a shorted capacitor of tetragonal (P4mm) PbTiO3 (001) between RuO2-ended SrRuO3(001) electrodes, 17 cation planes thick, ending in PbO, cubic perovskite SrRuO3 strained to fit the film, abrupt single-domain model, with Ca in place of all the outermost cations at its top interface, polarized toward the top interface, planes counted from the interface that the polarization points away from by r²SCAN+rVV10 (remark: not checked against measurements) -> out-of-plane polar displacement of cations relative to anions in cation layer 7 0.28 Å, out-of-plane polar displacement of cations relative to anions in cation layer 8 0.23 Å, out-of-plane polar displacement of cations relative to anions in cation layer 9 0.28 Å, out-of-plane polar displacement of cations relative to anions in cation layer 10 0.23 Å, out-of-plane polar displacement of cations relative to anions in cation layer 11 0.28 Å, out-of-plane polar displacement of cations relative to anions in cation layer 12 0.23 Å